Computed values

At the DFT (PBEsol) level, 6H-ZnS (space group P63mc, hexagonal) shows a cell parameter a of 3.787 angstrom, a unit-cell parameter c of 18.59 angstrom, a crystal density of 4.205 g/cm³, an average nearest-neighbor distance of 2.320 angstrom, a minimum first-shell distance around Zn of 2.319 angstrom and a longest Zn–X distance (X = first-shell neighbor) of 2.325 angstrom. Measurements on it find a = 3.821, c = 18.73 Å (6H) and a density of 4.099 g/cm³ (6H).
According to DFT (PBEsol), Mn2OSe (space group P-4m2, tetragonal) has a cell parameter a of 3.650 angstrom, a unit-cell parameter c of 4.715 angstrom, a crystal density of 5.417 g/cm³, an average nearest-neighbor distance of 2.081 angstrom, a minimum first-shell distance around Se of 2.474 angstrom and a longest Se–X distance (X = first-shell neighbor) of 2.474 angstrom.
According to DFT (PBEsol), FeCo2 (space group P-6m2) (at 8 GPa) (remark: doubtful) has a cell parameter a of 2.419 angstrom, a unit-cell parameter c of 11.59 angstrom, a crystal density of 9.822 g/cm³, an average nearest-neighbor distance of 2.376 angstrom, a minimum first-shell distance around Co of 2.363 angstrom and a longest Co–X distance (X = first-shell neighbor) of 2.419 angstrom.
At the DFT (PBEsol) level, Lu2ScInN4 (space group I-4m2, tetragonal) (-2.25% (110) biaxial strain) shows a cell parameter a of 4.628 angstrom, a unit-cell parameter c of 9.058 angstrom, a crystal density of 9.691 g/cm³, an average nearest-neighbor distance of 2.243 angstrom, a minimum first-shell distance around Sc of 2.208 angstrom and a longest Sc–X distance (X = first-shell neighbor) of 2.314 angstrom.